Calculated properties

| Formula | Space group | Method | Mean Bader charge (Ba) [e] | Mean Bader charge (Sr) [e] | Mean Bader charge (Au) [e] | Mean Bader charge (I) [e] |
|---|---|---|---|---|---|---|
| BaSrAuI | R3m | r2SCAN+rVV10 | 1.24 | 1.36 | -1.72 | -0.88 |